DFT results

r2SCAN + T-matrix and Boltzmann transport gives a H-for-C substitution in 4H-SiC (P63mc, No. 186) (4H polytype, H displaced from the quasi-cubic C site, q = +1, defect density 1e20 cm^-3, without phonon-carrier scattering, orientation-averaged) (remark: this method missed its lab check on dopants that give free carriers) a lattice thermal conductivity at room temperature with defect scattering from the mass difference only of 410 W m⁻¹ K⁻¹.